Task: estimate the r2SCAN result for rhombohedral ZrNbFe₃Co in R3m.
Answer: volume per atom 14.2 A^3/atom

Q: What does r2SCAN give for orthorhombic Na₂TiN₂ in Ibam?
A: The volume per atom is 14.6 A^3/atom.